{"formula": "LaO", "sg": "Fm-3m", "case": "(110) surface, 7.2 Å film", "xc": "PBE+D3", "near-Fermi-level density of states (DOS, window half-width ≈ 0.2 eV) [states/eV per atom]": 0.724}
{"formula": "MnP-type iridium monosilicide", "case": "(001) slab, 12.6 Å film", "xc": "DFT-LDA", "near-Fermi-level density of states (DOS, window half-width ≈ 0.2 eV) [states/eV per atom]": 0.449}
{"formula": "cubic TiNi2Al", "sg": "Fm-3m, no. 225", "case": "(110) slab, 6.3 Å film", "xc": "DFT-LDA", "near-Fermi-level density of states (DOS, window half-width ≈ 0.2 eV) [states/eV per atom]": 0.658}
{"formula": "B1 zirconium(III) nitride", "case": "(001) slab, 4.6 Å film", "xc": "revPBE", "near-Fermi-level density of states (DOS, window half-width ≈ 0.2 eV) [states/eV per atom]": 0.450}
{"formula": "cubic cobalt metal (Co)", "sg": "Fd-3m, no. 227", "case": "(001) slab, 4.3 Å film", "xc": "GGA-PBEsol", "near-Fermi-level density of states (DOS, window half-width ≈ 0.2 eV) [states/eV per atom]": 1.363, "spin polarization around the Fermi energy [%]": -76.55, "largest single-site spin moment (m_max) [Bohr magnetons]": 1.854}
{"formula": "tetragonal LuOs2Si2", "sg": "I4/mmm, no. 139", "case": "(100) slab, 4.1 Å film", "xc": "GGA-PBE", "near-Fermi-level density of states (DOS, window half-width ≈ 0.2 eV) [states/eV per atom]": 0.981}
{"formula": "TiAu2", "case": "(001) film, about 13 Å thick, with Hg for the outermost Au", "xc": "LDA (VWN)", "near-Fermi-level density of states (DOS, window half-width ≈ 0.2 eV) [states/eV per atom]": 0.909, "largest single-site spin moment (m_max) [Bohr magnetons]": 0.307}
{"formula": "WGeSi", "sg": "Cmcm", "case": "(100) surface, 9.2 Å film", "xc": "DFT-LDA", "remark": "doubtful", "near-Fermi-level density of states (DOS, window half-width ≈ 0.2 eV) [states/eV per atom]": 0.504}